Calculated properties

DFT (LDA) gives Sc2NiPtCu2Sn2 in P-4m2 (remark: doubtful: it includes the strain energy of another functional's geometry) a ΔE_mix vs. F-43m ScPtCuSn and F-43m ScNiCuSn of 2.599 meV per atom.